DFT results

compound, space group, case, theory, outward relaxation perpendicular to the vicinal surface relative to the bulk-terminated position [Å], mean signed deviation of bond lengths from their bulk values [%]
titanium nitride, Fm-3m, "type A step edge (close-packed, square-microfaceted) on the titanium-terminated (111) face, unreconstructed, one layer high, from the vicinal (335) surface with terraces 9.5 Å wide, lowest-energy edge termination in PBEsol at midway chemical potentials, whose least coordinated atom is N with 3 neighbours, with 1.3 more N atoms per period than the crystal and its terraces would have, for the N atom with 5 neighbours within 2.53 Å", GGA-PBEsol, 0.04, -2.0